First-principles data

r²SCAN+rVV10 predicts that one N2 molecule in a-SnO2 (at one cell's bottleneck, in a ring of 5 Sn and 5 O atoms, centred 1.64 Å from the nearest atom of the undisturbed glass, closest contact N to O 2.26 Å, at the transition state) (remark: a learned potential made the glass; bonds of the glass change; for the intact gas, which may also react with the glass) has a net Bader charge on the molecule of -0.11 e, a separation of the bonded atoms in the molecule of 1.121 Å, a max. atomic displ. (host atoms) of 1.87 Å, a deformation energy of the glass of 2.85 eV and a strain energy remaining after removal of the gas of 1.06 eV.

r²SCAN+rVV10 gives one Cl2 molecule in amorphous SiO2 with one OH group to six Si (modelled as Si36O75H6) (at one cell's lowest site, centred 2.95 Å from the nearest atom of the undisturbed glass, closest contact Cl to O 2.91 Å, at rest) (remark: the glass is a bond-switching model) a net Bader charge on the molecule of 0.01 e, a separation of the bonded atoms in the molecule of 1.977 Å, a max. atomic displ. (host atoms) of 0.95 Å and a deformation energy of the glass of 0.09 eV.

r²SCAN+rVV10 gives one N2 molecule in a-Al3O3N (at one cell's bottleneck, in a ring of 5 Al, 1 N and 4 O atoms, centred 1.27 Å from the nearest atom of the undisturbed glass, closest contact N to Al 2.04 Å, at the transition state) (remark: a learned potential made the glass; bonds of the glass change; for the intact gas, which may also react with the glass; the gas is partly an ion, which semilocal DFT favours; one of the path's saddles is unconfirmed, so the barrier may be too low; a lower path may be missing) a net Bader charge on the molecule of -0.39 e, a separation of the bonded atoms in the molecule of 1.137 Å, a max. atomic displ. (host atoms) of 1.23 Å, a deformation energy of the glass of 3.55 eV and a strain energy remaining after removal of the gas of 1.44 eV.

r²SCAN+rVV10 gives one triplet O2 molecule in amorphous Y2O3 (at one cell's lowest site, centred 1.74 Å from the nearest atom of the undisturbed glass, closest contact O to O 2.43 Å, at rest) (remark: a learned potential made the glass; bonds of the glass change; the search can miss sites where the gas takes an electron or reacts; the gas is partly an ion, which semilocal DFT favours) a net Bader charge on the molecule of -0.40 e, a fraction of the gas-phase spin moment remaining localized on the molecule of 0.81, a separation of the bonded atoms in the molecule of 1.262 Å, a max. atomic displ. (host atoms) of 1.19 Å, a deformation energy of the glass of 0.38 eV and a strain energy remaining after removal of the gas of 0.05 eV.

r²SCAN+rVV10 gives one NO molecule in SiO2 glass of ordinary density modelled by the bond-switching method (lowest-energy interstitial site of one cell, centre 3 Å from the nearest pristine host atom, shortest contact with the host N···O 2.77 Å, static configuration) (remark: the glass is a bond-switching model; the search can miss sites where the gas takes an electron or reacts) a net Bader charge on the molecule of -0.02 e, a fraction of the gas-phase spin moment remaining localized on the molecule of 0.99, a separation of the bonded atoms in the molecule of 1.166 Å, a max. atomic displ. (host atoms) of 0.03 Å and a deformation energy of the glass of 0.00 eV.

r²SCAN+rVV10 predicts that one HF molecule in Si40O70 model of amorphous SiOₓ with x = 1.75 (at one cell's bottleneck, in a ring of 7 Si and 5 O atoms, centred 2 Å from the nearest atom of the undisturbed glass, closest contact H to O 1.42 Å, at the transition state) (remark: the glass is a bond-switching model) has a net Bader charge on the molecule of -0.07 e, a separation of the bonded atoms in the molecule of 0.977 Å, a max. atomic displ. (host atoms) of 0.33 Å and a deformation energy of the glass of 0.41 eV.

r²SCAN+rVV10 predicts that one N2 molecule in a-Hf2Si2O5N2 (at one cell's bottleneck, in a ring of 4 Hf, 2 Si, 1 N and 5 O atoms, centred 1.08 Å from the nearest atom of the undisturbed glass, closest contact N to O 2.35 Å, at the transition state) (remark: a learned potential made the glass; bonds of the glass change; for the intact gas, which may also react with the glass; the barrier is only a lower bound for its path) has a net Bader charge on the molecule of -0.17 e, a separation of the bonded atoms in the molecule of 1.127 Å, a max. atomic displ. (host atoms) of 1.66 Å and a deformation energy of the glass of 3.14 eV.

r²SCAN+rVV10 gives one CO molecule in a-GeSe2 (lowest-energy interstitial site of one cell, centre 3.63 Å from the nearest pristine host atom, shortest contact with the host C···Se 3.45 Å, static configuration) (remark: a learned potential made the glass) a net Bader charge on the molecule of -0.05 e, a separation of the bonded atoms in the molecule of 1.138 Å, a max. atomic displ. (host atoms) of 0.12 Å and a deformation energy of the glass of 0.01 eV.